First-principles data

We ran r²SCAN+rVV10 on rescaled PBEsol geometries on the step along [01-1] (that of faces tilted towards (111)) on the (211) surface of W in Im-3m (unreconstructed, one layer high, from the vicinal (322) surface with terraces 9.1 Å wide) (remark: this method missed its lab check; not converged with the slab's thickness or the k-mesh; run without spin, though a magnetic state lies lower; depends on the convention for the terraces' area, here their perpendicular projection) and found that its energy to form one repeat length of step edge is 459 meV and its formation energy per unit length of step edge is 102.4 meV/Å.